Computed values

formula  space group  method  result  observed
SnHg2Se4  #111  r2SCAN+rVV10  density ρ 6.90 g/cm^3; atomization energy per atom 2.56 eV/atom  SnHg2Se4 (thiogallate (defect chalcopyrite), I-4): density 7.13 g/cm³ (calculated from lattice parameters, X-ray)
TaKF6  #225  r²SCAN  volume per atom 23.6 Å3/atom  -
Cu4TiS4  I-42m  r²SCAN  volume per atom 17.2 Å3/atom  -
Cr2Eu3O7  #139  r²SCAN  ΔEf -2.95 eV/atom  -